DFT results

1. plutonium trihydride (space group P6₃/mmc, No. 194), Hf_Pu center, 1 in 6: HSE06 density of states N(E) averaged over approximately EF ± 0.4 eV 0.073 states/eV per atom, spin polarization P close to the Fermi level 15.95 %, total spin magnetic moment of the cell 25.16 μ_B, maximum atom-resolved spin moment 4.222 μ_B
2. Ba₆NiCu (space group P-31c, No. 163): HSE12 density of states N(E) averaged over approximately EF ± 0.4 eV 0.717 states/eV per atom
3. Sc₃Au₂CuZn₃ (space group P31m, No. 157), V_Au× center, 27-atom cell: r2SCAN density of states N(E) averaged over approximately EF ± 0.4 eV 0.622 states/eV per atom
4. InAg17Te12 (space group C2): PBEsol density of states N(E) averaged over approximately EF ± 0.4 eV 0.390 states/eV per atom
5. La₂Pd₂Cu (space group Immm, No. 71): PBEsol density of states N(E) averaged over approximately EF ± 0.4 eV 0.742 states/eV per atom
6. Y₅AgZn₂ (space group Fmmm, No. 69): r2SCAN+SOC density of states N(E) averaged over approximately EF ± 0.4 eV 1.039 states/eV per atom
7. TiPtTe₄ (space group P-3m1, No. 164), Bi_Te center (next to 3 Ti), 1 in 16: HSE06+D3(BJ) (remark: doubtful) density of states N(E) averaged over approximately EF ± 0.4 eV 0.237 states/eV per atom
8. WRuCuNi (space group Pmmm): r2SCAN density of states N(E) averaged over approximately EF ± 0.4 eV 0.687 states/eV per atom, Hill-averaged shear modulus GH 95.85 GPa, modulus of elasticity (Hill average) 256.6 GPa, alloy formation enthalpy from the P4/mmm parent compounds WRuNi₂ and WRuCu₂ 5.917 meV/atom, Poisson's ratio from the Hill-averaged bulk and shear moduli 0.338, longitudinal wave velocity of the polycrystalline aggregate 5.453 km/s